| Formula | Space group | Method | Theoretical band gap [eV] |
|---|---|---|---|
| Na2PdBr5 | Cmcm | hybrid DFT (HSE06) | 0.00 |
| Na2MnScS4 | P2/m | hybrid DFT (HSE06) | 0.00 |
| AcMgSnBr | R-3m | hybrid DFT (HSE06) | 1.01 |
| C8H12Cl2CuN6 | P21/c | r2SCAN+rVV10 | 1.60 |
| VRh5Zn4 | P4/mmm | DFT (r2SCAN) | 0.00 |
| Cs2HgNpBr6 | Pmmn | r2SCAN+U | 1.61 |
| TiCo4Al3 | I4/mmm | DFT (r2SCAN) | 0.00 |
| C7H7MnN7O | Cc | hybrid DFT (HSE06) | 2.44 |
| Cm3Ta2N6 | I4/mmm | hybrid DFT (HSE06) | 0.00 |
| VSbSe4 | C2/m | hybrid DFT (HSE06) | 0.58 |
| Ba2SnTe3 | P-3m1 | hybrid DFT (HSE06) | 1.91 |
| Fe2NiSi | I4/mmm | hybrid DFT (HSE06) | 0.00 |